Computed values

## O3PbZr(110) surface (P21/c), 8.7 Å film
r2SCAN+rVV10 results
electron affinity (EA): 2.65 eV

## Na2CN2 (C2/m), (010) surface, 19.8 Å film
r2SCAN results
electron affinity (EA): 1.04 eV

## F3HMgRb2, film, in (100) orientation,, about 10 Å thick ({100} on the underlying tetragonal axes), with Cs for the outermost Rb
PBEsol results
electron affinity (EA): 0.75 eV

## Zr3Al2O (P4132), (001) surface, 5.5 Å film
LDA results
electron affinity (EA): 3.65 eV